Calculated properties

[PBEsol] PdAu2Cu2Zn2, (001) film, about 12 Å thick (on the ordered crystal's own axes) (remark: doubtful): electronic DOS in a window of about ±0.2 eV centered on the Fermi energy = 0.309 states/eV per atom
[HSE06] GeTe2 (I-42d), (110) surface, 12.4 Å slab: calculated VBM–CBM gap = 0.63 eV [expt.: GeTe2 (amorphous): optical gap = 0.85 eV (film, as-deposited by vacuum evaporation, Tauc plot)]
[r2SCAN] Cr2MoO6V (R3), neutral antisite vanadium on the chromium sublattice (site 1 of 2), 40 atoms per supercell: electronic DOS in a window of about ±0.4 eV centered on the Fermi energy = 0.344 states/eV per atom, spin polarization ratio near the Fermi energy = -50.67 %, total spin magnetic moment of the cell = 4.52 Bohr magnetons, largest single-site spin moment (m_max) = 2.474 Bohr magnetons
[r2SCAN-L] ZrSn3S7Te (P3m1), neutral Sn vacancy (site 1 of 3), 36-atom cell, from the pure elements (remark: doubtful: it includes the strain energy of another functional's geometry): formation enthalpy = 0.46 eV
[rVV10] IrSF (R3m), Se substituting for S, 1 in 16: calculated largest energy gap near the Fermi level = 1.035 eV, calculated E_LUMO − E_HOMO = 1.035 eV
[PET-OMat-S (machine-learned potential)] ordered BaSr0.25Ca0.75Bi (I-42m): enthalpy of formation = -0.74 eV/atom
[PBEsol] ordered Cd0.8Zn0.2Se0.4S0.6 (P1): electron effective mass = 0.09 m_e
[r2SCAN+D3(BJ)-ATM] ordered Ga0.875Al0.125Sb (Pmm2), neutral gallium monovacancy (V_{Ga}) (site 3 of 5), 32-atom simulation cell, with respect to the elemental phases: formation enthalpy = 2.41 eV